Compound & Symmetry & Method & Result \\
\hline
tetragonal Hf1 In1 Sc14 & P4/mmm & r²SCAN & mean Bader charge (Sc) 0.44 e; mean Bader charge (Hf) -3.08 e; mean Bader charge (In) -2.30 e \\
hexagonal Ni1 Pb3 Y5 & P6₃/mcm & r²SCAN & mean Bader charge (Y) 1.54 e; mean Bader charge (Ni) -1.66 e; mean Bader charge (Pb) -2.00 e \\
tetragonal Mn4 Nb3 Ti1 & P4/mmm & r²SCAN & mean Bader charge (Ti) 1.22 e; mean Bader charge (Nb) 0.69 e; mean Bader charge (Mn) -0.83 e \\
tetragonal Cu1 Mn3 Pd12 & P4/mmm & r²SCAN & mean Bader charge (Mn) 0.98 e; mean Bader charge (Pd) -0.27 e; mean Bader charge (Cu) 0.31 e \\
rhombohedral Ce1 Cs3 Pa3 Se8 & R3̄m & r2SCAN+rVV10 & mean Bader charge (Cs) 0.78 e; mean Bader charge (Ce) 1.75 e; mean Bader charge (Pa) 1.98 e; mean Bader charge (Se) -1.25 e \\
monoclinic In2 Pd5 Pt2 & C2/m & r²SCAN & mean Bader charge (Pd) -0.17 e; mean Bader charge (Pt) -0.44 e; mean Bader charge (In) 0.88 e \\
hexagonal Cu1 Pb1 Y1 & P6₃mc & r²SCAN & mean Bader charge (Y) 1.63 e; mean Bader charge (Cu) -0.56 e; mean Bader charge (Pb) -1.07 e \\
rhombohedral Cl6 Hf1 Hg1 Tl2 & R3 & r2SCAN+rVV10 & mean Bader charge (Tl) 0.77 e; mean Bader charge (Hg) 0.05 e; mean Bader charge (Hf) 2.49 e; mean Bader charge (Cl) -0.68 e \\
In6Sn2Bi & C2/c & r²SCAN & mean Bader charge (In) 0.12 e; mean Bader charge (Sn) -0.22 e; mean Bader charge (Bi) -0.30 e \\
K3La3SnS8 & R-3m & r2SCAN+rVV10 & mean Bader charge (K) 0.82 e; mean Bader charge (La) 1.93 e; mean Bader charge (Sn) 1.69 e; mean Bader charge (S) -1.24 e \\
tetragonal Au3 Ga4 Ir1 Sr2 & P4̄m2 & r²SCAN & mean Bader charge (Sr) 1.43 e; mean Bader charge (Ir) -0.96 e; mean Bader charge (Au) -1.11 e; mean Bader charge (Ga) 0.35 e \\
triclinic Mo4 Nb2 V5 & P1̄ & r²SCAN & mean Bader charge (Nb) 0.09 e; mean Bader charge (V) 0.35 e; mean Bader charge (Mo) -0.49 e \\